Calculated properties

When the band of the rock of CH3 bonded to Si (the highest in wavenumber of 3 such; 3 modes per cell) at the reacting site after the step SiMe3(NMe2) → SiMe3* + NMe2* on Mo(110) with a (2×1) half-layer of O in threefold hollows (cell covering 1.1 square nanometres) is calculated with r2SCAN+rVV10 (remark: such values missed their lab check in r2SCAN+rVV10; the product may have lower forms), the harmonic wavenumber (intensity-weighted mean) is 843 cm-1 and the harmonic wavenumber with D in place of H is 703 cm-1.

We ran rev-vdW-DF2 on the band of the rock of CH3 bonded to N (the 2nd highest in wavenumber of 3 such; one mode per cell) at the reacting site before the step SiMe3* → SiMe2* + Me* (earlier: SiMe3(NMe2) dissociates at its bond to NMe2) on pristine Al(111) slab (cell covering 1.1 square nanometres) (remark: such values missed their lab check in r2SCAN+rVV10) and found that its harmonic wavenumber is 1121 cm-1.

When a loss peak (mostly the antisymmetric deformation of CH3 bonded to Si) in the infrared difference spectrum (after less before, reacting groups only, field normal to the surface, 20 cm-1 line width) of the step O-SiMe3* + Al2Me6 → O-Al2Me5* + SiMe4 (earlier: SiMe3(NMe2) binds at O-H and loses NMe2 as HNMe2) on hydroxyl-terminated α-Al$_{2}$O$_{3}$(0001) (15.3 μ-OH/nm²) (cell covering 1.4 square nanometres) is calculated with r2SCAN+rVV10 (remark: such values missed their lab check in r2SCAN+rVV10; the product may have lower forms), the harmonic wavenumber is 1490 cm-1.

We ran DFT-PBEsol on the band of the O-H stretch of OH bonded to Si (one mode per cell) at the reacting site before the step O-SiMe3* + GaMe3 → O-GaMe2* + SiMe4 (earlier: SiMe3(NMe2) binds at O-H and loses NMe2 as HNMe2) on α-cristobalite SiO$_{2}$(101) surface with 4.9 single silanol groups per nm² (cell covering 1.6 square nanometres) (remark: such values missed their lab check in r2SCAN+rVV10) and found that its harmonic wavenumber is 3651 cm-1.

When the band of the bend of CH bonded to two C and Ru (mixed with the C-C stretch of CH bonded to two C and Ru; the highest in wavenumber of 6 such; 2 modes per cell) at the reacting site after the step RuCp2 → Ru(C5H5)* + C5H5* on pristine W(110) slab (cell covering 1.1 square nanometres) is calculated with rev-vdW-DF2 (remark: such values missed their lab check in r2SCAN+rVV10; the product may have lower forms), the harmonic wavenumber (intensity-weighted mean) is 1408 cm-1.

We ran r2SCAN+rVV10 on the band of the symmetric N-H stretch of hydrogen-bonded NH2 bonded to Si (4 modes per cell) at the reacting site before the step N-H* + Hf(NMe2)4 → N-Hf(NMe2)3* + HNMe2 on β-Si3N4(10-10) with 4.5 NH2 and 4.5 NH per nm² (1.3 nm² cell) (remark: such values missed their lab check in r2SCAN+rVV10) and found that its harmonic wavenumber (intensity-weighted mean) is 3422 cm-1 and its harmonic wavenumber with D in place of H is 2479 cm-1.

We ran rev-vdW-DF2 on the band of the antisymmetric deformation of GeH3 bonded to Si (4 modes per cell) at the reacting site after the step Ge2H6(g) → GeH3* + GeH3* (at the two atoms of one dimer (bare Si and bare Si)) on otherwise H-covered Si0.5Ge0.5(001)-2×1 (2.5 nm² cell) (remark: the product may have lower forms) and found that its harmonic wavenumber (intensity-weighted mean) is 847 cm-1.

We ran r2SCAN+rVV10 on a gain peak (mostly the wag of CH2 bonded to C and N) in the infrared difference spectrum (after less before, reacting groups only, field normal to the surface, 20 cm-1 line width) of the step Hf(NEtMe)4 → Hf(NEtMe)3* + NEtMe* on clean (100) face of germanium with p(2×2)-ordered buckled dimers (cell covering 1.3 square nanometres) (remark: the product may have lower forms) and found that its harmonic wavenumber is 1371 cm-1.